When vanadium(IV) oxide (VO2) (No. 87) is calculated with r2SCAN+U, the elastic constant (C11) is 171 GPa, the elastic constant (C12) is 144 GPa, the elastic constant (C13) is 102 GPa, the elastic constant (C33) is 311 GPa, the elastic constant (C44) is 88.3 GPa and the elastic constant (C66) is 44.9 GPa.

When Cd2 Eu1 (No. 74) is calculated with r2SCAN, the elastic constant (C11) is 87.7 GPa, the elastic constant (C12) is 18.0 GPa, the elastic constant (C13) is 31.2 GPa, the elastic constant (C22) is 52.7 GPa, the elastic constant (C23) is 33.2 GPa and the elastic constant (C33) is 63.3 GPa.

We ran r2SCAN on monazite-type strontium chromate(VI) and found that its elastic constant (C46) is -8.8 GPa.

We ran r2SCAN+rVV10 on Pr3RuI3 (P21/m) and found that its elastic constant (C11) is 41.6 GPa, its elastic constant (C12) is 19.1 GPa, its elastic constant (C13) is 12.8 GPa, its elastic constant (C22) is 56.9 GPa, its elastic constant (C23) is 11.5 GPa and its elastic constant (C33) is 56.8 GPa.

When TiNbCP (P-6m2) is calculated with r2SCAN, the elastic constant (C11) is 370 GPa, the elastic constant (C12) is 120 GPa, the elastic constant (C13) is 143 GPa, the elastic constant (C33) is 416 GPa and the elastic constant (C44) is 199 GPa.

We ran r2SCAN on Bi1 Ga1 Ir2 S6 (No. 11) and found that its elastic constant (C44) is 40.8 GPa, its elastic constant (C55) is 20.2 GPa, its elastic constant (C66) is 36.9 GPa, its elastic constant (C15) is -1.1 GPa, its elastic constant (C25) is -5.0 GPa and its elastic constant (C35) is -15.3 GPa.

We ran r2SCAN on C3 Ti2 W2 (No. 12) and found that its elastic constant (C44) is 160 GPa, its elastic constant (C55) is 162 GPa, its elastic constant (C66) is 186 GPa, its elastic constant (C15) is 50.0 GPa, its elastic constant (C25) is 4.7 GPa and its elastic constant (C35) is 67.8 GPa.

When Cu1 La3 Ru2 (No. 123) is calculated with r2SCAN, the elastic constant (C11) is 134 GPa, the elastic constant (C12) is 43.6 GPa, the elastic constant (C13) is 52.1 GPa, the elastic constant (C33) is 118 GPa, the elastic constant (C44) is 12.6 GPa and the elastic constant (C66) is 8.4 GPa.

We ran r2SCAN on Tb2Mg3Ni2 (Cmmm) and found that its elastic constant (C44) is 28.6 GPa, its elastic constant (C55) is 41.1 GPa and its elastic constant (C66) is 46.6 GPa.

When Au1 Co4 Sc5 (No. 123) is calculated with r2SCAN, the elastic constant (C11) is 185 GPa, the elastic constant (C12) is 53.7 GPa, the elastic constant (C13) is 67.2 GPa, the elastic constant (C33) is 184 GPa, the elastic constant (C44) is 57.9 GPa and the elastic constant (C66) is 58.8 GPa.

We ran r2SCAN on Cr1 Ir2 Ru1 (No. 25) and found that its elastic constant (C44) is 148 GPa, its elastic constant (C55) is 199 GPa and its elastic constant (C66) is 172 GPa.

We ran r2SCAN on Ag3 Ba2 Sn4 Zn1 (No. 115) and found that its elastic constant (C11) is 80.1 GPa, its elastic constant (C12) is 34.0 GPa, its elastic constant (C13) is 44.2 GPa, its elastic constant (C33) is 82.0 GPa, its elastic constant (C44) is 19.2 GPa and its elastic constant (C66) is 24.1 GPa.

We ran r2SCAN on ordered CaZr0.5Ti0.5GeO5 (No. 2) and found that its elastic constant (C45) is 13.0 GPa, its elastic constant (C46) is 8.7 GPa and its elastic constant (C56) is 9.4 GPa.

We ran r2SCAN on Co3 Ga2 Pr1 (No. 191) and found that its elastic constant (C11) is 186 GPa, its elastic constant (C12) is 98.3 GPa, its elastic constant (C13) is 84.1 GPa, its elastic constant (C33) is 166 GPa and its elastic constant (C44) is 49.4 GPa.

When perovskite LuGaO3 is calculated with r2SCAN, the elastic constant (C11) is 358 GPa, the elastic constant (C12) is 163 GPa, the elastic constant (C13) is 146 GPa, the elastic constant (C22) is 287 GPa, the elastic constant (C23) is 140 GPa and the elastic constant (C33) is 338 GPa.

When Bi1 Ni2 O4 (No. 227) is calculated with r2SCAN+U, the elastic constant (C11) is 189 GPa, the elastic constant (C12) is 143 GPa and the elastic constant (C44) is 37.4 GPa.